Bi1 In1 Mg1 Sn1(110) (P4mm), slab thickness = 14.6 Å by DFT-LDA (remark: doubtful) → density of states within about 0.2 eV of the Fermi energy 0.419 states/eV per atom
Te2 Zr1 (R-3m), nanosheet, 1-layer-thick film by DFT-LDA → density of states within about 0.2 eV of the Fermi energy 0.319 states/eV per atom